DFT results

Q: What does r²SCAN+rVV10 give for the hydroxyl-covered (111) facet of bixbyite-structured In<sub>2</sub>O<sub>3</sub> carrying 3.4 bridged OH groups per square nanometer, after taking up 3.4 HCl per square nanometer (1.78 nm² cell) (remark: a rebuilt layer, which a real surface needn't reach)?
A: The Q<sub>Bader</sub> (mean, before modification) of surface O that ends up bonded to 1 added H is -1.26 e, the mean net atomic charge (Bader) after modification, surface O with 1 added H neighbors is -1.25 e, the initial mean bond distance to back-bonded In neighbors, intact bonds, for surface O that takes up 1 added H is 2.178 Å and the mean bond distance from surface O carrying 1 added H to its back-bonded In neighbors, intact bonds, after modification is 2.258 Å.

Q: What does B2GP-PLYP-D3(BJ)//ωB97X-D3(BJ) give for the gas-phase ion-pair formation e⁻ + CoCl2(NHMe2) → CoCl(NHMe2)⁺ + Cl⁻ + e⁻ (remark: not checked against measurements)?
A: The thermochemical threshold at 0 K is 7.24 eV.

Task: estimate the r²SCAN+rVV10 result for Si<sub>2</sub>Cl<sub>6</sub> adsorbed on the hydroxylated monoclinic ZrO<sub>2</sub> (-111) surface (4.5 bridging OH/nm²) (coverage 0.75 per nm², intact) (remark: partly dissociated, with a bond stretched by over 18%; a bond of the surface opens).
Answer: closest bonding distance of adsorbate Cl to surface Zr 2.66 Å, closest bonding distance of adsorbate Si to surface O 1.73 Å, minimum H-bond length, surface O-H···Cl (H···acceptor distance) 2.06 Å, maximum change in Si–Cl bond length upon adsorption 0.501 Å and largest change in Si–Si bond distance upon adsorption 0.058 Å

Q: What does DLPNO-CCSD(T)/CBS//B3LYP-D4 plus ωB97M-V/SMD solvation give for aqueous-phase scission of the aluminum–oxygen bond in Al(OH)<sub>2</sub>(H<sub>2</sub>O)-OAl(OH)<sub>2</sub>(H<sub>2</sub>O) (a molecular model for Al<sub>2</sub>O<sub>3</sub>) by the OH⁻ ion (3 further explicit waters, etchant at 1 mol/L, hydrolysis) (remark: this method missed its lab check; the metal has fewer neighbors than in many solids, so may react far more easily than its film; the metal may hold too few waters; ωB97M-V's barriers on metals are below measured ones; forms with a further bridge, which can be much lower, were left out)?
A: The Gibbs free energy barrier at 25 °C (largest rise from the reactants or any preceding minimum) is 32.1 kJ mol⁻¹ and the log10 k (Eyring, per bond, k in s⁻¹, 25 °C, 1 M etchant) is 7.2.

Q: What does HISS give for an O vacancy near the interface of amorphous SiO2 on monolayer MoS2 (1.8 Å into the amorphous SiO2 from interface 1, at a site bonded to 2 Si, Fermi level at the VBM of monolayer MoS2, against O2 molecules) (remark: one site in one model; includes a wider rearrangement of the stack; not converged with the cell's size; not checked against measurements)?
A: The ΔE<sub>f</sub>, charge state +2 is 5.24 eV.

Q: What does RPBE//rev-vdW-DF2 give for the reaction Zn(C2H5)(acac)* → Zn(acac)* + C2H5* on Rh(111) (acac: acetylacetonate) (remark: this method puts whole depositions too far uphill)?
A: The ΔE<sub>rxn</sub> (species adsorbed separately) is -0.19 eV.

Q: What does RPBE give for bcc W symmetric tilt Σ9 (114)/[1-10] GB with Si solute (one solute atom per 0.85 nm²) (remark: the same calculation in r2SCAN missed its lab check)?
A: The E<sub>seg</sub>,min (from a bulk W substitutional site, negative if bound) is -1.53 eV.

Q: What does transition-state theory on rev-vdW-DF2//r²SCAN+rVV10 give for (diisopropylamino)silane adsorbed on a full inhibitor layer of aniline (bound by aniline → C6H6N* + ½ H2; 2.6 per nm²) on bare Mo(110) surface (1.54 nm² cell, gas at 10 Pa) (remark: not checked against measurements; with estimated vibrations)?
A: The common logarithm of the fraction of sites occupied by the intact molecule at equilibrium at 250 °C, disregarding reactions is -9.3.

Q: What does r²SCAN with HSE06 band edges give for Ag on Ti's site in rutile TiO2 (space group P42/mnm) (remark: such peaks were too low in GaN)?
A: The PL band maximum ħω_max for radiative capture of a VBM hole in charge state -3 is 1.23 eV.

Task: estimate the ωB97M-V//ωB97X-D3(BJ) result for gaseous Sb(OEt)⁻ (anion of: ethoxoantimony).
Answer: multiplicity of the electronic ground state 2

Task: estimate the HSE06-D3(BJ)//r²SCAN+rVV10 result for the ligand transfer F* + HCl → Cl* + HF, which hands Cl to a top Al atom (originally bonded to 4 F and 2 O) on amorphous-state AlOF (1.39 nm² cell) (remark: r2SCAN+rVV10 missed its lab check on barriers; a higher saddle may lie on the way; one site of one small amorphous model; the barrier may be largely the molecule's release from another site; the saddle may be that of another motion; the starting site has a lower form).
Answer: intrinsic barrier from the adsorbed state 0.85 eV, energy of the transition state relative to the isolated reactants 0.21 eV, reverse barrier height referenced to an intermediate 0.65 eV and overall activation energy with desorption included, taken as the largest climb from any state to a later one 0.85 eV

Task: estimate the ωB97X-D3(BJ) result for gaseous P(NH2) (name: amidophosphorus) (remark: a ground state's spin is unsure).
Answer: distance between the phosphorus and nitrogen atoms 1.691 Å

Task: estimate the RPBE//rev-vdW-DF2 result for (CH3)2NNH2(a) → N(CH3)2(a) + NH2(a) on the ruthenium (0001) surface.
Answer: intrinsic activation energy of the surface step, from the adsorbed reactant 0.34 eV and E<sub>a</sub>,app (from the gas-phase reactant) -0.15 eV

Q: What does transition-state theory on rev-vdW-DF2//r²SCAN+rVV10 give for the reaction O-H* + Ta(NMe2)5 → O-Ta(NMe2)4* + HNMe2 (Ta(NMe2)5 = pentakis(dimethylamido)tantalum) on amorphous Al2O3 with 7.2 OH per nm² (1.11 nm² cell, gas at 10 Pa) (remark: not checked against measurements; one patch of a glass that a learned potential made; other bonds change too; the slab has a lower form)?
A: The k<sub>B</sub> T² d ln k<sub>des</sub>/dT for the gaseous product at 250 °C is 0.66 eV and the log10 of the desorption rate constant of the gaseous product in s⁻¹ at 250 °C is 11.9.

Q: What does DFT-r2SCAN give for the In–vacancy complex (In<sub>Ga</sub>–Vac<sub>N</sub>) in gallium mononitride (GaN) (net spin 0 μB at charge +1 and 1 μB at charge 0) (remark: one charge would lose its carrier to a band; from an extrapolated curve; such values missed their lab check)?
A: The Franck–Condon energy E<sub>FC</sub> in final charge state 0, from the ground-state geometry of initial charge state +1 is 0.58 eV and the HR factor, q = 0, starting at the q = +1 geometry is 19.

Task: estimate the r²SCAN+rVV10 result for the band of the Si-O stretch of O bonded to Hf and Si (mixed with the motion of the slab's own bonds; one mode per cell) at the reacting site before the step O-H* + O-HfCl3* → (O)2HfCl2* + HCl (earlier: HfCl4 binds at O-H and loses Cl as HCl) on amorphous SiO2 with 4.1 OH per nm² (1.5 nm² cell) (remark: one small patch, and a learned potential made the glass).
Answer: average length of the stretching bonds 1.589 Å, Cartesian interatomic force constant along the bond 29.4 eV/Å² and contrib. of named motion to band 61 %

Task: estimate the rev-vdW-DF2 result for the sublimation Zn2(C10H24N3O)2(Et)2(s) → Zn2(C10H24N3O)2(Et)2(g) (C10H24N3O has SMILES CN(C)CC([O-])(CN(C)C)CN(C)C) (molecular crystal, space group P-1, 1 formula unit per primitive cell) (remark: this method missed its lab check on differences between like compounds).
Answer: change in zero-point vibrational energy (ZPVE) upon sublimation -4.2 kJ mol⁻¹

Task: estimate the PBE0-D3(BJ)//ωB97X-D3(BJ) result for the gas-phase dissociative ionization e⁻ + Sn(OH)(dmamp) → Sn(dmamp) + OH⁺ + 2 e⁻ (dmamp: 1-dimethylamino-2-methyl-2-propoxo) (remark: not checked against measurements).
Answer: thermochemical threshold at 0 K 16.96 eV

Q: What does LAK give for V_O in Pt(111)/a-Al<sub>2</sub>O<sub>3</sub>/Pt(111) (2.2 Å from the electrode's outer plane at interface 2, at a site bonded to 2 Al + 1 Pt, 9.9×10¹³ per cm²) (remark: one site in one model; run without spin)?
A: The defect-induced gain in Bader electrons of the electrode is 1.17.

Q: What does rev-vdW-DF2 give for C2H4 adsorbed on Pt(111) (remark: this method missed its lab check)?
A: The chemisorption or physisorption energy (negative if bound) is -1.49 eV and the formation energy relative to CH<sub>4</sub>(g) and H<sub>2</sub>(g) is 0.86 eV.

Task: estimate the RPBE//r²SCAN+rVV10 result for the reaction SiCl2* → SiCl* + Cl* (decomposition of an adsorbed fragment; the group's Cl moves to a surface Ge atom that is two bonds from its site) bridging the two atoms of one dimer (Ge and Ge) on (001)-(2×1) surface of Si with a Ge surface layer one atom thick, clean away from the reaction site (2.36 nm² cell) (remark: r2SCAN+rVV10 missed its lab check on barriers).
Answer: E<sub>act</sub> 0.78 eV and ΔE‡_rev 0.37 eV

Task: estimate the scalar-relativistic Hartree-Fock result for a neutral Ne atom interacting with a neutral Ge atom in vacuum (lowest electronic state found, classical scattering by the repulsive part of the potential, by centre-of-mass energy) (remark: not checked against measurements).
Answer: MTCS at 100 eV 2.72 Å², MTCS at 300 eV 1.63 Å², MTCS at 1000 eV 0.769 Å² and MTCS at 3000 eV 0.348 Å²

Q: What does DFT-r2SCAN give for substitutional Si on the O site (Si<sub>O</sub>) in yttrium aluminum garnet (Y<sub>3</sub>Al<sub>5</sub>O<sub>12</sub>)?
A: The minimum Si–O interatomic distance in charge state +6 is 1.64 Å, the Si dopant offset from the lattice site at q = +6 is 2.40 Å, the minimum Si–O interatomic distance in charge state +4 is 1.69 Å, the Si dopant offset from the lattice site at q = +4 is 1.58 Å, the minimum Si–O interatomic distance in charge state +2 is 1.71 Å and the Si dopant offset from the lattice site at q = +2 is 1.33 Å.

Q: What does DFT-r2SCAN give for interstitial oxygen in amorphous indium zinc oxide (In:Zn = 1:2) (at a site where it rests at charge 0 as a peroxide ion, with O bonded to Zn at 1.94 Å, In at 2.29 Å, In at 2.55 Å, and O bonded to Zn at 1.99 Å, In at 2.18 Å, Fermi level at the conduction band minimum, against ½O2) (remark: a learned potential made the glass; not checked against measurements, and a related check on crystals missed; one site in one model)?
A: The ΔE<sub>f</sub> (charge 0) is 0.73 eV and the ΔE<sub>f</sub> (charge -2) is -1.18 eV.